Calculated properties

Q: What does r2SCAN give for Ag8Hg4CoGe3O16 in C2?
A: The maximum local magnetic moment is 2.85 Bohr magnetons, the spontaneous magnetization is 0.00 T and the FM stabilisation energy against the most favourable competing order is -20 meV per magnetic atom.

Q: What does the study of a defect (r²SCAN, against HSE06's band edges) give for an oxygen self-interstitial in Ca3SiO in Pnma?
A: The defect formation energy E_f (EF at midgap, most favorable chemical potentials) is 1.93 eV and the ΔEf of the interstitial (EF at mid-gap, μ of the pure element) is -3.97 eV.

Q: What does r²SCAN+rVV10 give for ordered Cd0.8Zn0.2S in R3m?
A: The calculated energy band gap is 1.6 eV.

Q: What does r2SCAN give for Cs2LiVO4 in Cmc21?
A: The ΔEf is -2.5 eV per atom.

Task: estimate the PBE0 result for MgIn7Si4F24 in P-43m.
Answer: volumetric mass density 3.68 g/cc and energy above the lowest-energy combination of other phases 142 meV per atom

Task: estimate the r2SCAN result for ScGaO3 in C2/m (element: O).
Answer: energy to create one oxygen vacancy on a crystal facet 5.14 eV

Q: What does r2SCAN give for Hf2NbIn in Cmcm?
A: The volumetric mass density is 11.37 g/cc, the energy above the lowest-energy combination of other phases is 19 meV per atom, the atomisation energy per atom is 5.55 eV per atom and the electronic density of states at the Fermi level N(EF) is 0.83 per eV per atom.

Q: What does r2SCAN give for DyNi5P2 in Immm?
A: The K0 is 179 GPa.

Q: What does r2SCAN give for ScIr2Al in Fm-3m?
A: The total magnetic moment per atom is 0.0 μB per atom.

Task: estimate the r2SCAN result for ScNi2Ge in P6_3/mmc.
Answer: volumetric mass density 6.91 g/cc, energy above the lowest-energy combination of other phases 25 meV per atom, atomisation energy per atom 4.93 eV per atom and electronic density of states at the Fermi level N(EF) 0.50 per eV per atom

Q: What does HSE06 give for ZnBe3Te4 in P-43m?
A: The calculated energy band gap is 2.7 eV.

Q: What does r²SCAN+rVV10 give for NdBiO2Cl2 in P4/nmm?
A: The V/N is 18 Å^3/atom.

When FeNi (tetrataenite, P4/mmm) is measured, the density is 8.28 g/cm³.
Q: What does r2SCAN give for tetrataenite (FeNi)?
A: The volumetric mass density is 8.52 g/cc, the energy above the lowest-energy combination of other phases is -8 meV per atom, the atomisation energy per atom is 4.76 eV per atom and the electronic density of states at the Fermi level N(EF) is 0.61 per eV per atom.

Task: estimate the r2SCAN result for a neutral oxygen-site vacancy in ZnIn2SnO6 in R3 (O-rich).
Answer: energy of formation 4.0 eV

Task: estimate the r2SCAN result for Ca3Pd4Si4N3 in I4/mmm.
Answer: modulus of rigidity 50 GPa and elastic modulus 132 GPa

Task: estimate the r2SCAN result for Ti6Pt7Al16 in Fm-3m.
Answer: ΔEf -0.9 eV per atom

Task: estimate the r²SCAN+U result for wolframite-type NiMoO4 (element: O).
Answer: energy to create one oxygen vacancy on a crystal facet 3.86 eV

Task: estimate the r2SCAN result for Ga15AlTe8Se32(100) in I-4.
Answer: surface formation energy 0.2 J/m^2

Task: estimate the r2SCAN result for CoIr in P-6m2.
Answer: degree of elongation of the equilibrium particle shape 1, equilibrium crystal shape (ECS) flatness 1.02, dominant facet family's share of the equilibrium crystal shape (ECS) area 36 %, area-weighted mean surface energy from the Wulff construction 2.468 J/m^2, energy of formation of a 5 nm nanocrystal 0.262 eV per atom and sphericity of the Wulff shape 0.95

Task: estimate the GW (G0W0@r²SCAN) result for Ca2Cu2HfS5 in C2/m (start: r²SCAN).
Answer: calculated energy band gap 0.8 eV

Task: estimate the r2SCAN result for LiBa3Ir2O9 in P6_3/mmc.
Answer: volumetric mass density 7.58 g/cc, energy above the lowest-energy combination of other phases -28 meV per atom and atomisation energy per atom 5.17 eV per atom

Task: estimate the r2SCAN result for Pr2Ni3Ga in Imm2.
Answer: volumetric mass density 7.48 g/cc, energy above the lowest-energy combination of other phases 28 meV per atom and electronic density of states at the Fermi level N(EF) 0.72 per eV per atom

Task: estimate the PBEsol result for Sc3Mg4Al in P4mm.
Answer: total magnetic moment per atom 0.0 μB per atom

Q: What does r2SCAN give for stannite Cu2CdSnSe4 in I-42m?
A: The modulus of rigidity is 22 GPa and the elastic modulus is 59 GPa.

Task: estimate the r2SCAN result for Ti6Ga2O(10-11) in P-3m1.
Answer: surface formation energy 2.0 J/m^2

Task: estimate the py-sc-fermi, on r²SCAN's energies with HSE06's band edges result for MgSiO3 post-perovskite.
Answer: EC − EF at room temperature 1.78 eV and log10 of the dissolved n-type dopant concentration (atoms/cm³) 20.3

Task: estimate the HSE06 result for NaAg11V12F72 in C2/m.
Answer: calculated energy band gap 2.1 eV

Q: What does r2SCAN give for Sc6Ni2Ge in Immm?
A: The volumetric mass density is 4.34 g/cc, the energy above the lowest-energy combination of other phases is 41 meV per atom, the atomisation energy per atom is 4.61 eV per atom and the electronic density of states at the Fermi level N(EF) is 0.62 per eV per atom.

Task: estimate the r²SCAN+rVV10 result for Sr2GeSiAs4 in I-4.
Answer: total magnetic moment per atom 0.0 μB per atom

Q: What does PBEsol give for SrPd2Pt3(11-21) in P6/mmm?
A: The surface formation energy is 1.6 J/m^2.

Q: What does r²SCAN+rVV10 give for AuInTe2 in I-42m?
A: The modulus of rigidity is 9 GPa and the elastic modulus is 24 GPa.

Q: What does PBEsol give for half-Heusler ZrRuSb?
A: The modulus of rigidity is 49 GPa and the elastic modulus is 133 GPa.